the aqueous cleavage of the Zn-O bond of Zn(OH)(H2O)2-OZn(OH)(H2O)2 (a cluster model of an oxide of In, Ga, Zn or Sn, such as IGZO or ITO) by water (helped by NH3), 3 further explicit waters, etchant at 1 mol/L, hydrolysis / ωB97M-V/C-PCM//B3LYP-D4 (remark: this method missed its lab check; includes the metal's uptake of water; the metal may hold too few waters; forms with a further bridge, which can be much lower, were left out) / reactant-complex free energy at 25 °C, referenced to the free reactants: -22.9 kJ mol⁻¹ / transition-state Gibbs energy with respect to the separated reactants (Zn–O scission, 25 °C): 14.8 kJ mol⁻¹ / ΔG of the product complex vs. separated reactants (25 °C): 0.3 kJ mol⁻¹
Si(111), with one H on each top Si atom, etch step (*Si)SiI3 + H2O(g) → *SiH + SiI3(OH)(g) (H2O breaking the last Si-Si back bond), 1.15 nm² cell / HSE06-D3(BJ)//r2SCAN+rVV10 (remark: not checked against measurements) / adsorption energy E_ads before reaction (negative = exothermic): -0.21 eV / E(separated products) − E(separated reactants): 0.03 eV / reaction energy from separated reactants to adsorbed products: -0.56 eV / desorption energy E_des of the volatile product: 0.59 eV
solid Hf(C11H19O4)2(OtBu)2 (C11H19O4 has SMILES CC(C)(C)OC(=O)C=C([O-])OC(C)(C)C), molecular crystal, space group P-1, 4 formula units per primitive cell, hypothetical packing copied from the Zr analogue, an ordered model of a disordered crystal / r2SCAN-D4//rev-vdW-DF2 (remark: the same calculation in rev-vdW-DF2 missed its lab check on differences between like compounds) / static sublimation energy without vibrational contributions: 136.5 kJ mol⁻¹ / latent heat of sublimation at 298 K, estimated by subtracting 2RT from the static energy: 131.5 kJ mol⁻¹ / D4 dispersion contribution to the static sublimation energy: 100.2 kJ mol⁻¹
[Al(C6H4O2)(OH)(H2O)3](aq), octahedral, singlet, ligand bound by 2 phenolic O; ligand, in any protonation state: catecholate / B3LYP-D4/C-PCM with 12 explicit outer waters / mean bond length from Al to the ligand's phenolic O: 1.901 Å / Al–O(H) bond length (avg.): 1.827 angstrom / ⟨r(Al–OH2)⟩: 1.954 angstrom / number of hydrogen bonds donated to outer-sphere water molecules: 6 / number of H-bonds accepted from outer-shell waters: 6
the aqueous conversion of [WO2(C2H4O2)2(OH)2] (distorted octahedral, singlet, ligand bound by 2 carboxyl O, protonated at carboxyl O ×2) to [WO2(C2H3O2)(C2H4O2)(OH)] (octahedral, singlet, ligand bound by 3 carboxyl O, protonated at carboxyl O), balanced by liquid water; ligand, in any protonation state: acetate / r2SCAN-D4/SMD//B3LYP-D4 with no outer waters (remark: not checked against measurements) / ΔG° at 25 °C: 10.5 kJ mol⁻¹
the gas-phase reaction Al(CH3CH(CH2)CH3)2(Me-amd) → Al(CH3CH(CH2)CH3)(Me-amd)(CH2) + CH3CHCH3, Me-amd: N,N'-dimethylacetamidinate / ωB97M(2)//PBE0-D3(BJ) (remark: not checked against measurements) / reaction enthalpy at 298 K: 349.7 kJ mol⁻¹
the gas-phase dissociative electron attachment e⁻ + BeF2 → BeF + F⁻ / CCSD(T)//ωB97X-D3(BJ) (remark: not checked against measurements) / thermochemical threshold at 0 K: 3.92 eV
gas-phase electron-impact dissociative ionization e + CH2Br2 → CHBr2⁺ + H + 2e / PBE0-D3(BJ)//ωB97X-D3(BJ) / thermochemical threshold at 0 K: 12.07 eV
interstitial O in amorphous Ga-Zn-O with an Ga/Zn atomic ratio of 1/5, at a site where it rests at charge 0 as a peroxide ion, with O bonded to Zn at 1.90 Å, Zn at 1.97 Å, and O bonded to Zn at 2.07 Å, Zn at 2.08 Å / HISS (remark: a learned potential made the glass; not checked against measurements, and a related check on crystals missed; one site in one model) / (-2/0) CTL below the CBM: 1.59 eV / (-2/0) CTL above the VBM: 1.78 eV
C_Rh in the outermost atomic layer of Rh(111), C relaxes off the site / rev-vdW-DF2 (remark: this method missed its lab check on pure metals; metastable, as the impurity lies lower away from the site) / ΔEf(C_Rh) vs. CH4(g) − 2 H2(g) and solid Rh: 2.71 eV / E_segr from a like site at 4.3 Å depth to this site (negative if exothermic): -0.96 eV
non-crystalline Al2O3, reaction Al-O + H2 → Al-H + H-O of one molecule with one Al-O bond, at one 1.72 Å bond picked for a low transition state, with the attacked Al bonded to 4 O, and the leaving O to 3 Al at angles of 127° and 148° to the bond / PBE0-D3(BJ) on r2SCAN+rVV10 geometries (remark: a learned potential made the glass) / calculated band gap at Γ of the host cell before the molecule is added: 6.23 eV / calculated Eg (supercell, Γ, pre-reaction complex): 6.14 eV
reaction Al(N(CH3)2)(CH3)2* → Al(N(CH3)2)(CH3)* + CH3* on Mo(111) / rev-vdW-DF2 (remark: this method puts whole depositions too far uphill) / ΔE_rxn (species adsorbed separately): 0.03 eV